1. Na₂Tb₃Mg₂Zr₂B₈ in P3̄m1: r²SCAN+rVV10 ρ 5.18 g/cm³, formation energy with respect to competing phases 36 meV atom⁻¹, DOS at EF 0.30 per eV per atom
2. Ni₃Be₂ in P4/mmm: r²SCAN ρ 7.13 g/cm³, formation energy with respect to competing phases 9 meV atom⁻¹, E_coh 4.67 eV/atom, DOS at EF 0.49 per eV per atom
3. SiC in P6̄m2: r²SCAN ρ 3.17 g/cm³, formation energy with respect to competing phases 104 meV atom⁻¹, E_coh 6.34 eV/atom; vs experiment: SiC (mixed 4H and 6H, P63mc): density 3.21 g/cm³ (ceramic, sintered with 1.5 wt% C added, about 0.6 wt% O in powder); SiC (zincblende, F-43m): cohesive energy 6.15 eV per atom
4. ordered Ba₀.₅Ca₀.₅Pd₂Si₂ in P4/nmm: r²SCAN ρ 6.21 g/cm³, formation energy with respect to competing phases 64 meV atom⁻¹, E_coh 4.65 eV/atom, DOS at EF 0.48 per eV per atom
5. NaCu₃Ga₂Nb₂O₁₂ in Pn3̄: r²SCAN ρ 5.92 g/cm³, formation energy with respect to competing phases 44 meV atom⁻¹, E_coh 5.18 eV/atom
6. Ca2Ni3O8 in P4332: r²SCAN+U+rVV10 ρ 4.44 g/cm³, formation energy with respect to competing phases 180 meV atom⁻¹
7. CsHf6GaSi9Te2 in P-4m2: r²SCAN+rVV10 ρ 8.11 g/cm³, E_coh 5.55 eV/atom, DOS at EF 0.20 per eV per atom
8. PdAu₉Ta₁₂N₁₀ in Pm: r²SCAN ρ 16.41 g/cm³, formation energy with respect to competing phases 47 meV atom⁻¹, E_coh 6.38 eV/atom, DOS at EF 0.13 per eV per atom
9. ZrZn₃Al₂ in P4/mmm: DFT-LDA ρ 6.22 g/cm³, formation energy with respect to competing phases 37 meV atom⁻¹, DOS at EF 0.28 per eV per atom
10. NaMoAs in P6₃/m: r²SCAN+rVV10 ρ 4.62 g/cm³, formation energy with respect to competing phases 54 meV atom⁻¹, E_coh 3.75 eV/atom
11. CuAlBr4 in Pna21: r²SCAN+rVV10 ρ 4.06 g/cm³, formation energy with respect to competing phases -10 meV atom⁻¹, E_coh 3.26 eV/atom
12. Er2RhAs2 in P63/mmc: r²SCAN+rVV10 ρ 9.61 g/cm³, formation energy with respect to competing phases 102 meV atom⁻¹, DOS at EF 0.28 per eV per atom
13. Ni₅InBi₂ in I4/mmm: r²SCAN ρ 9.69 g/cm³, formation energy with respect to competing phases 76 meV atom⁻¹, E_coh 3.76 eV/atom, DOS at EF 0.55 per eV per atom
14. ThSi2-type BaGe2 in I41/amd: r²SCAN ρ 5.55 g/cm³, formation energy with respect to competing phases 49 meV atom⁻¹, E_coh 3.85 eV/atom, DOS at EF 0.37 per eV per atom; vs experiment: density 5.6 g/cm³ (alpha-ThSi2 type, high-pressure phase, measured density)
15. Hf₂Sn in I4/mmm: r²SCAN ρ 12.15 g/cm³, E_coh 5.66 eV/atom, DOS at EF 0.372 per eV per atom
16. MoO₃ in P2/c: r²SCAN+U ρ 4.42 g/cm³, formation energy with respect to competing phases -37 meV atom⁻¹; vs experiment: MoO3 (molybdite, orthorhombic, Pnma): density 4.692 g/cm³ (294 K)